Q: What does r²SCAN on r²SCAN+rVV10 geometries give for a Pca2_1 Hf0.5Zr0.5O2 (101) slab in vacuum (8 cation layers) (polar axis c, Hf and Zr in alternate planes, at -3% biaxial strain, bare) (remark: not checked against measurements; includes the effect of the field from its faces' net charge; it may have no barrier to the lower form; only metastable)?
A: The excess energy per surface area (mean of both faces, relative to the equally strained crystal) is 1.983 J/m² and the energy relative to the bulk monoclinic (P21/c) phase without strain is 681.1 meV per cation.